Simulation summary

Crystal & Space group & Case & Functional & Result \\
\hline
Tc & - & slab cut parallel to the (0001) plane, approx. thickness 9 Å, Re instead of the outermost Tc & GGA-PBE & mean distance to the nearest neighbour 2.620 Å; height between the outermost atoms 6.495 Å; distance from a replaced site to the nearest atom of the rest of the film 2.620 Å \\
BiSbTe3 & P2_1/m, no. 11 & 2D sheet, layer count 1 & PET-OMat-S+D3(BJ) (machine-learned potential) & formation energy -0.1 eV/atom \\